B2 Bi1 O6 Sc1 in R-3, point defect H_i, optimal growth conditions for forming the defect | r2SCAN with HSE06 band edges | defect formation enthalpy with the Fermi energy at midgap: 1.26 eV